Calculated properties

Q: What does optB88-vdW//rev-vdW-DF2 give for the reaction Al(CH2CHCH2)(C2H5)* → Al(CH2CHCH2)* + C2H5* on Al-terminated NiAl(100) (remark: the same calculation in rev-vdW-DF2 missed its lab check; the barrier may be far too high, as the path may not begin at the reactant's lowest pose)?
A: The forward barrier Ea,fwd, referenced to the adsorbed reactant is 0.99 eV.

Q: What does RPBE//rev-vdW-DF2 give for the reaction AlH3(N(CH3)3)* → AlH2(N(CH3)3)* + H* on Al-terminated Al3Ti(110) precovered with 3.6 N(CH3)2 per nm² (periodic surface cell of 1.4 square nanometres) (remark: an adsorbed state may be short-lived; it may split as it lands; the layer rearranges into a higher form than its reference, and a lower one may exist; the reactant is unbound in this method, so this means little)?
A: The forward barrier Ea,fwd, referenced to the adsorbed reactant is 1.01 eV.

Task: estimate the RPBE//rev-vdW-DF2 result for the reaction MoO(HCl)(NH2)Cl3* → MoO(NH2)Cl3* + HCl* on Mo/N-terminated β-Mo2N(001) (remark: only an estimate, as no saddle converged; the top lies below the separated reactants or products).
Answer: forward barrier Ea,fwd, referenced to the adsorbed reactant -0.30 eV

Q: What does r2SCAN+rVV10//rev-vdW-DF2 give for the reaction Ir(C2H4)2(acac)* → Ir(C2H4)(acac)* + C2H4* on Ir(211) precovered with 7.7 NH per nm² (1.82 nm² cell, acac: acetylacetonate) (remark: the same calculation in rev-vdW-DF2 missed its lab check on clean surfaces' barriers; the barrier may be far too high, as the path may not begin at the reactant's lowest pose)?
A: The forward barrier Ea,fwd, referenced to the adsorbed reactant is 0.78 eV.